Computed values

Compound, Space group, Case, Theory, Remark, Result
gaseous W(C2H4)(CO)5, -, name: pentacarbonyl(ethylene)tungsten, B2GP-PLYP-D3(BJ)//ωB97X-D3(BJ), not checked against measurements; the ion is at best metastable, adiabatic electron affinity 0.26 eV; anion vertical electron detachment energy (VEDE) 0.83 eV
tetragonal (P42/nmc) HfO2 with Si on 6.25% of the cation sites, -, "clamped to the polar phase's (001) plane at +2% biaxial strain, in its own lowest orientation, one quasi-random Hf30Si2O64 cell", r2SCAN, "the same calculation in r2SCAN+rVV10 missed its lab check; the tetragonal cell is distorted, and is tetragonal only on average", "ε_r^S (static, mean) 20.1; static relative permittivity perpendicular to the film plane, strain held fixed, 4-fold axis lying in the plane 22.1; lowest eigenvalue of the clamped static dielectric tensor 16.6; intermediate principal low-frequency dielectric constant at constant strain, ionic plus electronic 21.1; highest principal static k value at fixed strain 22.5"
amorphous Al₂O₃ surface with an OH density of 7.2 nm⁻², -, "reaction C10H23OSi* + H* → C10H24OSi at a full inhibitor layer of (dimethylamino)dimethyl(octyl)silane (bound by SiMe2(nOct)(NMe2) + H* → SiC10H23* + C2H7N; 2.7 per nm²), supercell area of 1.11 nm²", transition-state theory on optB88-vdW//r2SCAN+rVV10, r2SCAN+rVV10 missed its lab check on layers' densities and losses; crowded by its periodic images; one patch of a glass that a learned potential made; the loss may only thin the layer; the slab has a lower form, "common logarithm of the net per-site reaction rate in s⁻¹ at 150 °C, competition from other reactions ignored -5.2; common logarithm of the net per-site reaction rate in s⁻¹ at 250 °C, competition from other reactions ignored -0.1; common logarithm of the net per-site reaction rate in s⁻¹ at 350 °C, competition from other reactions ignored 3.3; common logarithm of the net per-site reaction rate in s⁻¹ at 450 °C, competition from other reactions ignored 5.7"
the reaction N2H4* → NH2NH* + H* on Mo(110) precovered with 8.0 O per nm², -, 1.12 nm² cell, rev-vdW-DF2, "this method missed its lab check on clean surfaces' barriers; the barrier may be too high, as the path starts above the reactants' lowest state", "activation energy (E_a) relative to the adsorbed reactant state 0.99 eV; reverse reaction barrier with respect to separately adsorbed products 1.73 eV; TS energy shift, covered minus clean surface, gas-referenced 0.40 eV"
gas-phase oxidative-addition pathway from Pt(PF₃)₃ + H₂ to PtH₂(PF₃)₃, -, -, transition-state theory with Eckart tunneling on ωB97M-V//ωB97X-D3(BJ), "this method missed its lab check on rates; part of the path wasn't followed, so the barrier may be higher; may be far slower at low pressure", decadic logarithm of the fraction of reactive collisions in the infinite-pressure limit at 100 °C -5.4; decadic logarithm of the fraction of reactive collisions in the infinite-pressure limit at 200 °C -4.8; decadic logarithm of the fraction of reactive collisions in the infinite-pressure limit at 300 °C -4.4; decadic logarithm of the fraction of reactive collisions in the infinite-pressure limit at 400 °C -4.1
Ni substitution for Si at the Σ11 (113)[11̄0] symmetric tilt GB in fluorite CoSi₂, -, 0.94 nm² per solute atom, PBEsol, not checked against measurements; the fracture surfaces are metastable, "Rice-Wang change in work of separation per solute atom, solute at its most stable site on either fracture surface (negative if embrittling) -0.29 eV"
hydroxylated m-ZrO₂(001) with 7.5 bridging OH groups per nm², -, "reaction O-H* + Zr(NMe2)4 → O-Zr(NMe2)3* + HNMe2 (first ligand exchange), surface supercell of 1.07 nm²", r2SCAN+rVV10, this method missed its lab check on barriers; includes a rearrangement after desorption; no saddle was found; other bonds change too; the barrier from the intact adsorbed state is unknown, overall energy barrier including desorption (largest rise from any state to a later one) 0.05 eV
chlorinated (110) surface of rutile TiO₂ bearing 2.6 Cl/nm² at terminal sites and 2.6 Cl/nm² at bridging sites, -, "etch step *TiCl + *O + HF(g) + HF(g) → *TiCl-F + *O-H + HF(g) (HF splitting its H-F bond over TiCl and O, with a second HF as the proton's relay), cell area 1.15 nm²", RPBE//r2SCAN+rVV10, not checked against measurements; includes the strain of a crowded layer; no saddle was found; other bonds change too; sensitive to the slab's thickness; the barrier from the intact adsorbed state is unknown, overall barrier including desorption (largest rise from any state to a later one) 0.29 eV
bulk HfF4, C2/c, etch reaction HfF4(s) + HCl(g) → HfF3Cl(g) + HF(g), ωB97M-V//r2SCAN+rVV10, only r2SCAN+rVV10 has a lab check's verdict, energy of the overall reaction per atom removed 2.95 eV
"In-Ga-Zn oxide (amorphous, 2:2:1 metal atomic ratio)", -, "O atom (of a hydroxyl; neighbours Zn at 1.99 Å (which has 4 O), In at 2.17 Å (5 O), In at 2.59 Å (6 O); H at 1.010 Å; 1.01 Å from the defect) at interstitial H (charge +1; as a hydroxyl; nearest metals Zn at 2.4 Å, In at 2.6 Å, In at 2.7 Å, Zn at 2.8 Å and Ga at 2.9 Å), broadening = 1 eV, energy calibrated to expt. ZnO peak", r2SCAN with a full core hole, not checked against measurements; a learned potential made the glass, "O K-edge absorption cross section at the 1st of 3 peaks 0.75 Mb; oxygen K-edge photoabsorption cross section at peak 2 of 3 1.50 Mb; σ_peak (O K-edge XAS, peak 3 of 3) 0.49 Mb"
glassy In₂O₃, -, "O atom (bonded to 3 In; 3.75 Å from the defect) at an O vacancy (charge +2; the missing O was bonded to 4 In; nearest metals In at 2.2 Å, In at 2.5 Å, In at 2.9 Å, In at 3.0 Å and In at 3.6 Å)", LAK on r2SCAN geometries, such values missed their lab check; a learned potential made the glass, oxygen-17 quadrupolar coupling C_Q 5.07 MHz
regular Si-N bond near the interface of Si3N4 on Si(001), -, "0.5 Å into the Si from interface 1, total charge 0, reaction: Si-N + H2O → Si-OH + H-N", r2SCAN+rVV10, one path at one site in one model; not checked against measurements, reverse activation energy 0.59 eV
p(2×2) asymmetric-dimer reconstruction of clean Si(100), -, "C atom (bonded to O, and to Si of the surface) of intact adsorbed CO, coverage = 0.85/nm2", HSE06 ΔSCF on r2SCAN+rVV10 geometries, "not checked against measurements; less sure, as electrons probably drifted into a level that the hole pulls down", C 1s binding energy shift relative to C bonded to O in gas-phase CO -4.15 eV
glassy InGaZnO₄, -, "O atom (bonded to 1 In, 1 Ga and 1 Zn at 1.83 to 2.14 Å), pristine, quenched model 8", r2SCAN, such values missed their lab check; a learned potential made the glass, oxygen-17 quadrupolar coupling C_Q 4.71 MHz; asymmetry parameter of the nuclear quadrupole interaction 0.47
the aqueous cleavage of the Si-O bond of Si(OH)3-OSi(OH)3 (a cluster model of SiO2) by OH⁻, -, "3 further explicit waters, etchant at 1 mol/L, an alternative to the lowest path found, associative path", DLPNO-CCSD(T)/CBS//B3LYP-D4 plus ωB97M-V/SMD solvation, this method missed its lab check, "free energy of activation ΔG_act (25 °C, max. rise from reactants or any prior minimum) 56.3 kJ/mol"
the gas-phase ligand exchange MoH2Cp2 + AlCl3 → MoHCp2Cl + AlHCl2, -, -, transition-state theory with Eckart tunneling on PW6B95-D3(BJ)//ωB97X-D3(BJ), not checked against measurements; the pair may be trapped as a complex, log10 of the bimolecular rate constant in cm³/(molecule·s) at 100 °C (high-pressure limit) -20.2; log10 of the bimolecular rate constant in cm³/(molecule·s) at 200 °C (high-pressure limit) -17.8; log10 of the bimolecular rate constant in cm³/(molecule·s) at 300 °C (high-pressure limit) -16.7; log10 of the bimolecular rate constant in cm³/(molecule·s) at 400 °C (high-pressure limit) -16.4